Calculated properties

1. Ca3SnF2 in Cmcm, No. 63, under an applied pressure of 0.5 GPa: r2SCAN mean atomic volume 22.7 Å3/atom